Computed values

AlN, Na atom occupying an Al lattice site, charge +1, spin 3/2, about C3v symmetry, nucleus: N with 3 Al at 1.86 Å and 1 Na at 2.22 Å, 3.49 Å from the atom with the most spin
functional: HSE06
net p spin on the atom (in its PAW sphere): 0.203 electrons

[In(C<sub>6</sub>H<sub>5</sub>N<sub>3</sub>)(H<sub>2</sub>O)<sub>5</sub>]³⁺ + C<sub>6</sub>H<sub>5</sub>N<sub>3</sub> ⇌ [In(C<sub>6</sub>H<sub>5</sub>N<sub>3</sub>)<sub>2</sub>(H<sub>2</sub>O)<sub>4</sub>]³⁺ + H<sub>2</sub>O in water, ligand, in any protonation state: benzotriazole
functional: PBE0-D3(BJ)/SMD//B3LYP-D4 with 12 explicit outer waters
remark: the same calculation in ωB97M-V/SMD missed its lab check; the method's mean absolute error on like measurements is 3.3 log units
log10 of the binding constant at 25 °C: 1.8

gaseous Zn(OSiMe3)2, name: bis(trimethylsiloxo)zinc
functional: binary-encounter-Bethe (BEB) theory on G0W0 levels//ωB97X-D3(BJ)
remark: not checked against measurements
electron-impact ionization rate coefficient (Maxwellian electrons, kT = 2 eV): 5.4e-16 m³/s
electron-impact ionization rate coefficient (Maxwellian electrons, kT = 3 eV): 5.1e-15 m³/s
electron-impact ionization rate coefficient (Maxwellian electrons, kT = 5 eV): 3.7e-14 m³/s
electron-impact ionization rate coefficient (Maxwellian electrons, kT = 10 eV): 2.1e-13 m³/s

low-cristobalite SiO<sub>2</sub> (101) facet terminated by single silanols at 4.9/nm², Si atom (in C3H9ClSbSiTe; bonded to 3 C and Te) of the adsorbed product of the step O-SbCl2* + Te(SiMe3)2 → O-SbCl(Te(SiMe3))* + SiMe3Cl (earlier: SbCl3 binds at O-H and loses Cl as HCl), adsorbed at a surface density of 0.61 × 10¹⁴ per cm²
functional: HSE06 ΔSCF on r2SCAN+rVV10 geometries
remark: its lab check passed, but had no case like this; the product may have lower forms; less sure, as electrons probably drifted into a level that the hole pulls down
core-level Si 2p3/2 binding energy (from the vacuum level of the adsorbate-free surface, calibrated to one measured line): 105.82 eV
core-level Si 2p3/2 binding-energy shift (relative to the substrate's own line): -2.87 eV

interstitial chlorine in amorphous In<sub>2</sub>O<sub>3</sub>, site where it relaxes to chloride at q = -1, with Cl–In bonds of 2.48 and 2.82 Å, Fermi level at the CBM, referenced to ½Cl<sub>2</sub>
functional: DD-PBE0
remark: a learned potential made the glass; not checked against measurements; one site in one model
formation energy (charge -1): -1.34 eV

bare Cu(111) surface, C atom (in C2H6Al; bonded to 3 H and Al; one of 2 alike) of the adsorbed product of the step AlMe3 → AlMe2* + Me*, adsorbed at a surface density of 1.14 × 10¹⁴ per cm²
functional: PBEsol ΔSCF on r2SCAN+rVV10 geometries
remark: not checked against measurements; the product may have lower forms
core-level C 1s binding-energy shift (relative to C bonded to 3 H and Al in gaseous AlMe3, after adding the adsorbate-free surface's work function): -1.50 eV

O adatom on Rh(211) precovered with 7.5 C atoms per nm², lateral cell area: 1.07 nm²
functional: RPBE//rev-vdW-DF2
remark: the same calculation in rev-vdW-DF2 missed its lab check on clean surfaces; the surface itself rearranges; the search may have missed a lower arrangement of the layer; may include a further rebuilding of the surface
formation energy (against H2O(g) and H2(g)): 0.82 eV
change in adsorption energy from the clean surface (positive if weaker): 0.45 eV

amorphous In-Zn oxide (In:Zn = 1:1), O atom (bonded to 1 In and 2 Zn; 2.76 Å from the defect) at interstitial H (charge -1; as H on metal; nearest metals In at 1.8 Å, In at 2.7 Å, Zn at 2.9 Å, In at 2.9 Å and Zn at 3.5 Å)
functional: r2SCAN
remark: not checked against measurements; a learned potential made the glass; the structure isn't a minimum in HSE06; usually not the lowest form at this charge; without the cell's charged background, about 0.2 eV higher per unit of positive charge; with the core hole its sign may differ
initial-state O 1s binding-energy shift (relative to its element's mean in the defect-free film): -0.24 eV
initial-state O 1s binding-energy shift (relative to the same atom without the defect): -0.18 eV